cyclo[C(CHC)CH(O)CHCHCHCH](ads) + O(ads) → cyclo[C(CHC)CH(O)CCHCHCH](ads) + OH(ads) on Ru(101̄5) was studied in RPBE//rev-vdW-DF2, where its E_act vs. separately adsorbed reactants equals 2.24 eV.
Within RPBE//rev-vdW-DF2, the Langmuir–Hinshelwood step NH₃* + I* → NH₂* + HI* on the Al-terminated (110) face of γ-TiAl (remark: a lower minimum lies just before the saddle; only an estimate, as no saddle converged) is found to have an E_act vs. separately adsorbed reactants of 1.67 eV.